{"compound": "ZnO(0001) (wurtzite, hydroxylated, 5.6 bridging OH/nm²)", "system": "F atom (bonded to Cl; accepting an H bond from O) of intact adsorbed ClF3, adsorbed at an areal density of 0.92/nm²", "method": "r²SCAN on r²SCAN+rVV10 geometries", "remark": "the slab has an unscreened polarization field; partly dissociated, with a bond stretched by over 18%; at best metastable, as a reacted form is lower; a bond of the surface opens; less sure, as electrons probably drifted into a level that the hole pulls down", "Q_Bader of F (final state, incl. core-hole charge) [e]": 0.03, "adsorbate Bader electron gain in the core-hole state (overstates charge transfer)": 0.38}